Simulation summary

Crystal & System & Theory & Remark & Quadrupole coupling C_Q of ¹⁷O [MHz] \\
\hline
amorphous InGaZnO4 of low density (5.53 g/cm³) & O atom (bonded to 1 In, 1 Ga and 2 Zn; to 1 In and 3 Zn without the defect; 3.56 Å from the defect) at interstitial H (charge -1; as a hydroxyl; nearest metals Zn at 2.4 Å, Zn at 2.6 Å, In at 2.8 Å, Zn at 3.2 Å and In at 3.3 Å) & LAK on r2SCAN geometries & such values missed their lab check; a learned potential made the glass; metals trap two of the electrons, and in HSE06 such forms are almost never as stable as charge +1; the sign means little, as η is near 1 & -3.20 \\